[DD-PBE0 on HSE06 geometries] 4H-SiC in P6₃mc, (O_C + Fᵢ) complex, 4H polytype, charge 0, spin 1/2, on the quasi-cubic site of C, about Cs symmetry, nucleus: Si with 4 C at 1.87 to 1.89 Å, 2.73 Å from the atom with the most spin, mean of 2 alike (remark: the isotropic part lacks core polarization): isotropic ²⁹Si hyperfine coupling a = -8.02 MHz, axial ²⁹Si hyperfine coupling b (A∥ = a + 2b) = -1.82 MHz
[r²SCAN on HSE06 geometries] Si, Mg_Si, charge +1, spin 3/2, about Td symmetry, nucleus: Si with 4 Si at 2.35 to 2.36 Å, 7.73 Å from the atom with the most spin, mean of 12 alike (remark: a mean over unlike nuclei or directions; the isotropic part lacks core polarization): isotropic ²⁹Si hyperfine coupling a = -2.16 MHz, axial ²⁹Si hyperfine coupling b (A∥ = a + 2b) = -0.81 MHz
[r²SCAN on HSE06 geometries] zinc-blende Si₀.₅Ge₀.₅ in F-43m, Cuᵢ, an ordered alloy, charge 0, spin 1/2, about Td symmetry, nucleus: Si with 4 Ge at 2.40 Å, 7.21 Å from the atom with the most spin, mean of 4 alike (remark: probably depends on the cell's size; rough, as it's sensitive to the k-mesh; the isotropic part lacks core polarization): isotropic ²⁹Si hyperfine coupling a = -9.11 MHz, axial ²⁹Si hyperfine coupling b (A∥ = a + 2b) = -0.10 MHz
[DD-PBE0 on HSE06 geometries] sinoite (Si₂N₂O), (V_N + Hᵢ) complex, charge +1, spin 1/2, about C1 symmetry, nucleus: Si with 1 O at 1.66 Å and 3 N at 1.71 to 1.72 Å, 3.1 Å from the atom with the most spin (remark: this charge is never the stable one; the isotropic part lacks core polarization): isotropic ²⁹Si hyperfine coupling a = -15.1 MHz, axial ²⁹Si hyperfine coupling b (A∥ = a + 2b) = -1.47 MHz
[r²SCAN on HSE06 geometries] α-quartz SiO₂ in P3₂21, Auᵢ, charge +2, spin 1/2, about C2 symmetry, nucleus: Si with 4 O at 1.57 to 1.70 Å, 2.91 Å from the atom with the most spin, mean of 2 alike (remark: the isotropic part lacks core polarization): isotropic ²⁹Si hyperfine coupling a = 4.54 MHz, axial ²⁹Si hyperfine coupling b (A∥ = a + 2b) = 0.38 MHz
[PBEsol on HSE06 geometries] beta-Si₃N₄, Sn_Si, charge -1, spin 1/2, about Cs symmetry, nucleus: Si with 4 N at 1.67 to 1.76 Å, 3.02 Å from the atom with the most spin, mean of 2 alike (remark: this charge is never the stable one; the isotropic part lacks core polarization): isotropic ²⁹Si hyperfine coupling a = 3.35 MHz, axial ²⁹Si hyperfine coupling b (A∥ = a + 2b) = -1.27 MHz
[DD-PBE0 on HSE06 geometries] zircon-type HfSiO₄, V_O, charge -1, spin 1/2, about Cs symmetry, nucleus: Si with 4 O at 1.59 to 1.64 Å, 3.16 Å from the atom with the most spin (remark: this charge is never the stable one; the isotropic part lacks core polarization): isotropic ²⁹Si hyperfine coupling a = -25.6 MHz, axial ²⁹Si hyperfine coupling b (A∥ = a + 2b) = -1.82 MHz
[DFT-HSE06] GaN, (Si_Ga + V_Ga) complex, charge 0, spin 1, about C1 symmetry, nucleus: Si with 4 N at 1.70 to 1.80 Å, part of the defect, 5.15 Å from the atom with the most spin (remark: the ground state is unsure; the isotropic part lacks core polarization): isotropic ²⁹Si hyperfine coupling a = 0.30 MHz, axial ²⁹Si hyperfine coupling b (A∥ = a + 2b) = -0.14 MHz